{"formula": "single gas-phase pair of neutral Hf and Tl atoms", "case": "classical trajectories on the repulsive branch of the lowest potential curve found, at the stated c.m. energy", "xc": "scalar-relativistic CCSD(T)", "remark": "not checked against measurements; less sure, as one determinant describes the pair poorly", "elastic momentum-transfer cross section Qm at 100 eV [Å²]": 5.85, "elastic momentum-transfer cross section Qm at 300 eV [Å²]": 3.79}